{"compound": "Pd2Pt4Ge3", "space_group": "Amm2", "system": "(010) facet, 11.5 Å film", "method": "DFT (PBE)", "surface energy γ [J/m^2]": 1.28}
{"compound": "InAlN2", "space_group": "P3m1", "method": "MACE-MPA-0 (machine-learned potential)", "cell volume per atom [Å³ per atom]": 13.2}
{"compound": "orthorhombic barium iodide", "system": "substitutional selenium impurity at the iodine site (3-fold site), 12.5% Se", "method": "PW91", "total magnetization of the cell [μB]": 1, "highest spin magnetic moment among all atomic sites [μB]": 0.543}
{"compound": "SnPb2GeSi8", "space_group": "Cm", "method": "MACE-MPA-0 (machine-learned potential)", "polycrystalline shear modulus in the Voigt-Reuss-Hill approximation [GPa]": 27.07, "Young's modulus E in the Hill approximation [GPa]": 71.33, "maximum phonon frequency at Γ (simulation cell) [cm⁻¹]": 406.6, "alloy formation enthalpy from the Cm parent compounds Sn3GeSi8 and Pb3GeSi8 [meV/atom]": 0.681}
{"compound": "InGaAsSb", "space_group": "R3m", "system": "(11-20) facet, 8.6 Å film", "method": "DFT (PBEsol)", "CBM depth below vacuum [eV]": 4.00}
{"compound": "CoNi2S4", "space_group": "Fddd", "system": "substitutional bismuth impurity at the cobalt site, 1 in 4", "method": "DFT (PBEsol)", "electronic density of states near the Fermi level (within about 0.4 eV) [states/eV per atom]": 0.590}
{"compound": "TiTaNbC3", "space_group": "P3m1", "system": "neutral antisite titanium on the niobium sublattice, 24-atom cell, from the pure elements", "method": "PET-OMat-S (machine-learned potential)", "E_f [eV]": -0.83}
{"compound": "InGa4As3Sb2", "space_group": "Imm2", "method": "DFT (PBE)", "remark": "without LO-TO splitting", "highest-frequency Γ mode without LO–TO splitting [cm⁻¹]": 242}
{"compound": "LiAlGe", "space_group": "F-43m", "system": "As substituting for Ge, 1 in 16", "method": "PBEsol+D3(BJ)", "electronic density of states near the Fermi level (within about 0.4 eV) [states/eV per atom]": 0.094}
{"compound": "BaHfSbBi", "space_group": "R3m", "method": "optB88-vdW", "calculated energy band gap [eV]": 0.00}
{"compound": "B11 TiCu", "system": "(001) facet, 11.7 Å film", "method": "DFT (PBEsol)", "vacuum work function [eV]": 4.26}
{"compound": "ZrMo2 Laves phase", "method": "WC", "electronic density of states near the Fermi level (within about 0.4 eV) [states/eV per atom]": 0.644}
{"compound": "orthorhombic platinum silicide", "space_group": "Pnma", "system": "(001) facet, 12.0 Å film", "method": "DFT-LDA", "vacuum work function [eV]": 4.91, "experiment": "PtSi (Pnma): work function = 5.4 eV (300 K)"}
{"compound": "GaSBr", "space_group": "Pmmn", "system": "2D slab, 2 layers", "method": "DFT-LDA", "CBM depth below vacuum [eV]": 5.30}
{"compound": "rock-salt HfC", "space_group": "Fm-3m", "system": "(110) surface, 4.9 Å film", "method": "DFT (PBE)", "vacuum work function [eV]": 3.53, "experiment": "HfC (Fm-3m): work function = 3.4 eV"}
{"compound": "chromium silicon telluride (CrSiTe3)", "space_group": "R-3", "system": "2D slab, 1 layer", "method": "PBE+D3(BJ)", "valence band maximum below the vacuum level [eV]": 4.84}
{"compound": "BiYO2Te", "space_group": "I4mm", "system": "(100) facet, 7.8 Å film", "method": "DFT-LDA", "surface energy γ [J/m^2]": 0.92}
{"compound": "Au3CuIn2", "space_group": "P4mm", "system": "(110) facet, 10.0 Å film", "method": "DFT (PBEsol)", "surface energy γ [J/m^2]": 0.58}
{"compound": "wurtzite zinc telluride", "system": "(11-20) facet, 10.7 Å film", "method": "DFT (PBEsol)", "average nearest-neighbour interatomic distance [angstrom]": 2.589, "separation of the film's two opposite outermost atomic planes [angstrom]": 8.898, "minimum nearest-neighbour distance [angstrom]": 2.555}
{"compound": "MgCdSSe", "space_group": "P3m1", "system": "(11-20) facet, 12.5 Å film", "method": "HSE06@PBE", "calculated min. direct gap [eV]": 3.081}
{"compound": "Cd8Se4Te3S", "space_group": "R3m", "method": "DFT (PBE)", "remark": "doubtful: the gap is so narrow that the bands may be inverted", "harmonic average of the effective mass of holes over crystal directions [m_0]": 0.120}
{"compound": "Na4Mg4Sb3P", "space_group": "Cm", "system": "neutral sodium monovacancy (site 4 of 4), 48-atom cell, from the pure elements", "method": "r2SCAN+D4", "remark": "doubtful: it includes the strain energy of another functional's geometry", "E_f [eV]": 1.88}
{"compound": "rutile vanadium dioxide", "space_group": "P4_2/mnm", "system": "(100) facet, 4.5 Å film", "method": "DFT (PBEsol)", "electronic density of states near the Fermi level (within about 0.2 eV) [states/eV per atom]": 0.391, "spin polarization P close to the Fermi level [%]": 97.08, "highest spin magnetic moment among all atomic sites [μB]": 0.757}
{"compound": "GeSi5N8", "space_group": "I-4", "method": "PBE+D3", "calculated largest energy gap near the Fermi level [eV]": 3.567, "calculated energy of the lowest unoccupied state relative to the highest occupied state [eV]": 3.567}